Calculated properties

GdMnSi [P4/nmm]; r²SCAN; field gradient Vzz (Gd) -2.88 ×10²¹ V/m²; field gradient's asymmetry (Gd) 0.41; quadrupole coupling size (Gd) 88.3 MHz; highest NQR line (Gd) 45.4 MHz; field gradient Vzz (Mn) -1.24 ×10²¹ V/m²; field gradient's asymmetry (Mn) 0.00
Li2MgW2O8 [P-1]; r²SCAN; field gradient Vzz (Li) -0.047 ×10²¹ V/m²; field gradient's asymmetry (Li) 0.77; quadrupole coupling size (Li) 0.046 MHz; highest NQR line (Li) 0.025 MHz; field gradient Vzz (Mg) -0.90 ×10²¹ V/m²; field gradient's asymmetry (Mg) 0.85
CaPtRhY [P4mm]; r²SCAN; field gradient Vzz (Rh) 1.02 ×10²¹ V/m²; field gradient's asymmetry (Rh) 0.00
Y3Pd2In2 [Cmmm]; r²SCAN; field gradient Vzz (Pd) -13.9 ×10²¹ V/m²; field gradient's asymmetry (Pd) 0.76; quadrupole coupling size (Pd) 223 MHz; highest NQR line (Pd) 61.2 MHz; field gradient Vzz (In) -7.14 ×10²¹ V/m²; field gradient's asymmetry (In) 0.40
Tl3PbMn2Cl9 [P-3m1]; r²SCAN+U+rVV10; field gradient Vzz (Pb) -9.20 ×10²¹ V/m²; field gradient's asymmetry (Pb) 0.00; field gradient Vzz (Mn) 0.43 ×10²¹ V/m²; field gradient's asymmetry (Mn) 0.00; quadrupole coupling size (Mn) 3.44 MHz; highest NQR line (Mn) 1.03 MHz
Au5Ca2Ge3 [Ibam]; r²SCAN; field gradient Vzz (Ca) 0.79 ×10²¹ V/m²; field gradient's asymmetry (Ca) 0.44; quadrupole coupling size (Ca) 0.782 MHz; highest NQR line (Ca) 0.164 MHz
Cs2KCa2Cl7 [I4/mmm]; r²SCAN+rVV10; field gradient Vzz (Cs) -2.89 ×10²¹ V/m²; field gradient's asymmetry (Cs) 0.00; quadrupole coupling size (Cs) 0.239 MHz; highest NQR line (Cs) 0.051 MHz; field gradient Vzz (K) 0.181 ×10²¹ V/m²; field gradient's asymmetry (K) 0.00
CuRbSe3Te [P2_1/m]; r²SCAN+rVV10; field gradient Vzz (Rb) -3.17 ×10²¹ V/m²; field gradient's asymmetry (Rb) 0.92; quadrupole coupling size (Rb) 10.2 MHz; highest NQR line (Rb) 5.79 MHz; field gradient Vzz (Cu) -2.28 ×10²¹ V/m²; field gradient's asymmetry (Cu) 0.46
Mg6NPSb2 [Fm-3m]; r²SCAN; field gradient Vzz (Mg) -3.85 ×10²¹ V/m²; field gradient's asymmetry (Mg) 0.00; quadrupole coupling size (Mg) 18.5 MHz; highest NQR line (Mg) 5.55 MHz; field gradient Vzz (Sb) 0.00 ×10²¹ V/m²; field gradient Vzz (P) 0.00 ×10²¹ V/m²
Ba2Pd4InGa3 [P-4m2]; r²SCAN; field gradient Vzz (Ba) 0.38 ×10²¹ V/m²; field gradient's asymmetry (Ba) 0.83; quadrupole coupling size (Ba) 2.17 MHz; highest NQR line (Ba) 1.20 MHz; field gradient Vzz (In) -1.99 ×10²¹ V/m²; field gradient's asymmetry (In) 0.00
CFO3RbSr [P-6m2]; r²SCAN; field gradient Vzz (Rb) -4.87 ×10²¹ V/m²; field gradient's asymmetry (Rb) 0.00; quadrupole coupling size (Rb) 15.7 MHz; highest NQR line (Rb) 7.85 MHz; field gradient Vzz (Sr) -1.67 ×10²¹ V/m²; field gradient's asymmetry (Sr) 0.00
AgMg4Y [Pmma]; r²SCAN; field gradient Vzz (Y) 4.38 ×10²¹ V/m²; field gradient's asymmetry (Y) 0.38; field gradient Vzz (Ag) -0.81 ×10²¹ V/m²; field gradient's asymmetry (Ag) 0.68
SnY6Zn5 [Immm]; r²SCAN; field gradient Vzz (Sn) 0.85 ×10²¹ V/m²; field gradient's asymmetry (Sn) 0.49
As2CoLa [P4/nmm]; r²SCAN; field gradient Vzz (La) -6.70 ×10²¹ V/m²; field gradient's asymmetry (La) 0.10; quadrupole coupling size (La) 33.4 MHz; highest NQR line (La) 7.14 MHz; field gradient Vzz (Co) 2.75 ×10²¹ V/m²; field gradient's asymmetry (Co) 0.40
ClIMg [C2/m]; r²SCAN+rVV10; field gradient Vzz (Mg) 0.33 ×10²¹ V/m²; field gradient's asymmetry (Mg) 0.99; quadrupole coupling size (Mg) 1.57 MHz; highest NQR line (Mg) 0.416 MHz; field gradient Vzz (I) -3.79 ×10²¹ V/m²; field gradient's asymmetry (I) 1
HfRhTi2 [P4/mmm]; r²SCAN; field gradient Vzz (Hf) 11.2 ×10²¹ V/m²; field gradient's asymmetry (Hf) 0.00; quadrupole coupling size (Hf) 912 MHz; highest NQR line (Hf) 196 MHz; field gradient Vzz (Ti) 0.51 ×10²¹ V/m²; field gradient's asymmetry (Ti) 0.00